Calculated properties

At the SevenNet-0 (machine-learned potential) level, AlAsInSb (space group Pm) shows a lowest Γ-point phonon frequency excluding acoustic modes (imaginary reported as negative) of 46.07 cm⁻¹. According to PET-OMAD-S (machine-learned potential), CHfN2Zr2 (space group P3m1) has a lowest Γ-point phonon frequency excluding acoustic modes (imaginary reported as negative) of 123.1 cm⁻¹. At the MEAM (force field) level, B2 CuPd (space group Pm-3m) (biaxially strained by -1% in the (001) plane) shows a lowest Γ-point phonon frequency excluding acoustic modes (imaginary reported as negative) of 174.1 cm⁻¹. At the DFT (PBEsol) level, C2GaNb (space group P6_3mc) shows a lowest Γ-point phonon frequency excluding acoustic modes (imaginary reported as negative) of 81.09 cm⁻¹.